Simulation summary

Formula  Symmetry  Case  Method  Remark  Result
γ-titanium monoaluminide  -  -  DFT-r2SCAN  -  EFG V_zz (Ti) 2.66 ×10²¹ V/m²; η_Q(Ti) 0.00; magnitude of the Ti quadrupole coupling constant 15.9 MHz; frequency of the uppermost Ti NQR line 3.40 MHz; EFG V_zz (Al) -2.43 ×10²¹ V/m²; η_Q(Al) 0.00
monoclinic Ni₅RuTi₆  C2/m  -  DFT-r2SCAN  -  EFG V_zz (Ru) -4.05 ×10²¹ V/m²; η_Q(Ru) 0.12; magnitude of the Ru quadrupole coupling constant 45.1 MHz; frequency of the uppermost Ru NQR line 13.5 MHz
rhombohedral Fe₄Hf₃Sc  R3̄m  -  DFT-r2SCAN  -  C11 296 GPa; C12 101 GPa; C13 118 GPa; C33 279 GPa; C44 114 GPa; C14 25.1 GPa
YCoB4  I4/mmm  -  DFT-r2SCAN  -  mean Bader charge on yttrium atoms 1.89 e; mean Bader charge on cobalt atoms -0.05 e; mean Bader charge on boron atoms -0.46 e
rhombohedral AgAu₄BaIn₂  R3̄m  -  DFT-r2SCAN  -  Ba 5d contribution to N(E_F) in states per eV per Ba atom 0.52; Ag 4d contribution to N(E_F) in states per eV per Ag atom 0.043; Au 5d contribution to N(E_F) in states per eV per Au atom 0.076; In 5s contribution to N(E_F) in states per eV per In atom 0.12; In 5p contribution to N(E_F) in states per eV per In atom 0.62
Ni2PdZn4  I4/mmm  -  DFT-r2SCAN  -  mean Bader charge on nickel atoms -0.29 e; mean Bader charge on palladium atoms -0.58 e; mean Bader charge on zinc atoms 0.29 e
monoclinic Po₂Se₃  C2/m  -  r2SCAN+rVV10  -  volume per atom 28.7 Å3/atom
NaTlCa2Cl6  R3  -  r2SCAN+rVV10 shifted to the HSE06 gap  -  photon energy at which the direct absorption coefficient reaches 1 μm⁻¹ 5.33 eV; calculated onset energy in excess of the band gap E_g 0.02 eV; photon energy at which the direct absorption coefficient reaches 10 μm⁻¹ 5.83 eV; absorption coefficient at 589 nm from direct transitions 0.00 per μm; maximum theoretical PV efficiency for a 0.5-micrometer-thick absorber (direct absorption only) 0.0 %
monoclinic ClHRb  P2₁/c  -  r2SCAN+rVV10  -  energy above the convex hull 55 meV per atom; atomisation energy per atom 2.96 eV atom⁻¹; crystallographic density D_x 2.26 g/cc
AcCrO4  I41/amd  -  r2SCAN+U  -  per-atom electron population of the occupied O(2p) states 4.7; VBM-referenced center of mass of the occupied O 2p partial DOS -3.91 eV
WO3  P63/mcm  -  DFT-r2SCAN  -  mean Bader charge on tungsten atoms 3.19 e; mean Bader charge on oxygen atoms -1.06 e
Ca4MgZn2  R-3m  -  DFT-r2SCAN  -  volume per atom 29.3 Å3/atom
monoclinic technetium(IV) iodide (TcI₄)  P2/c  -  r2SCAN+rVV10  -  magnetization M 0.00 μB per atom
tetragonal Mg₅Pd₄Zr  P4/mmm  -  DFT-r2SCAN  -  C11 106 GPa; C12 83.8 GPa; C13 83.2 GPa; C33 107 GPa; C44 62.9 GPa; C66 45.9 GPa
tetragonal Al₂Ir₂Mn₃Ti  P4̄m2  Mössbauer signal from 193Ir nuclei  DFT-r2SCAN  -  δ(Ir) relative to metallic Ir 0.83 mm/s
rhombohedral BaIn₂Li₂Sn₂  R3̄m  -  DFT-r2SCAN  -  volume per atom 26.8 Å3/atom
MnFe4B2P  I4/mcm  -  DFT-r2SCAN  -  C11 334 GPa; C12 104 GPa; C13 132 GPa; C33 334 GPa; C44 142 GPa; C66 118 GPa
orthorhombic FeMgO₄Sc  Imma  -  r2SCAN+U  -  bulk/shear modulus ratio 2.11; longitudinal wave velocity 8.38 km s⁻¹; S-wave velocity V_S 4.52 km s⁻¹; v_m 5.04 km s⁻¹; characteristic Debye temperature Θ 672 K; lower limit of lattice thermal conductivity 1.9 W m-1 K-1
orthorhombic GaMgPd  Pnma  -  DFT-r2SCAN  -  nearest-neighbour bond length d(Pd–Ga) 2.52 Å; nearest-neighbour bond length d(Mg–Pd) 2.74 Å
tetragonal CuPt₃Rh₂  P4/mmm  -  DFT-r2SCAN  metallic, and in good metals electrons carry most of the heat  bulk/shear modulus ratio 2.46; longitudinal wave velocity 4.76 km s⁻¹; S-wave velocity V_S 2.44 km s⁻¹; v_m 2.74 km s⁻¹; characteristic Debye temperature Θ 336 K; lower limit of lattice thermal conductivity 0.91 W m-1 K-1
tetragonal Ge₂RuSc₂  P4/mbm  -  DFT-r2SCAN  -  per-atom electron population of the occupied Sc(3d) states 1.9; mean energy of the filled scandium 3d states measured from the Fermi level -2.13 eV; per-atom electron population of the occupied Ru(4d) states 7.5; mean energy of the filled ruthenium 4d states measured from the Fermi level -2.07 eV; per-atom electron population of the occupied Ge(4s) states 1.3; mean energy of the filled germanium 4s states measured from the Fermi level -9.25 eV
rhombohedral barium magnesium carbonate (BaMg(CO₃)₂)  R3̄  -  DFT-r2SCAN  -  C15 -7.4 GPa
tetragonal AgCuGe₂Sr  I4̄m2  -  DFT-r2SCAN  -  volume-normalized absorption cross section of a small nanosphere in water (400–700 nm) 17 μm²/μm³; volume-normalized absorption cross section of a small nanosphere in water (700–1350 nm) 12 μm²/μm³
orthorhombic AsIn₄P₃  Amm2  -  DFT-HSE06  -  calculated band gap E_g 1.11 eV
LuAu3  Pmmn  -  DFT-r2SCAN  -  EFG V_zz (Lu) 2.88 ×10²¹ V/m²; η_Q(Lu) 0.87; magnitude of the Lu quadrupole coupling constant 243 MHz; frequency of the uppermost Lu NQR line 47.9 MHz
orthorhombic Sc₄Se₅Y  Immm  -  DFT-r2SCAN  -  C44 24.1 GPa; C55 91.0 GPa; C66 25.0 GPa
tetragonal Mg₄Pd₂Sr  P4₂/mnm  -  DFT-r2SCAN  -  reflectance (λ = 450 nm) 60 %; reflectance (λ = 550 nm) 69 %; reflectance (λ = 633 nm) 72 %; reflectance (λ = 650 nm) 74 %
monoclinic ClHfS₂Tl  P2₁/m  -  r2SCAN+rVV10  -  VB1–VB2 splitting 0.40 eV
C2H12N6O6S2Zn  Fdd2  -  r2SCAN+rVV10  -  band gap pressure coefficient 138 meV/GPa; calculated band-gap deformation potential dE_g/d ln V -4.24 eV; calculated direct-gap volume deformation potential a_V -4.22 eV; bulk modulus of elasticity 30.7 GPa
hexagonal CoNb₄Se₈  P6₃/mmc  -  DFT-r2SCAN  -  nearest-neighbour bond length d(Co–Se) 2.53 Å; nearest-neighbour bond length d(Nb–Se) 2.57 Å
BaHf2O5  C2/m  -  r2SCAN shifted to the HSE06 gap  -  static index of refraction (electronic only) 1.95; high-frequency relative permittivity 3.78; optical constant n at 589 nm 1.98; optical anisotropy Δn in the long-wavelength limit 0.014; Δn at 589 nm 0.015; Abbe number (ν_d) 45
orthorhombic In₄Mg₃Y₂  Cmce  -  DFT-r2SCAN  -  color coordinate L* 82; CIE a* 0.00; CIELAB b* 1; C* 1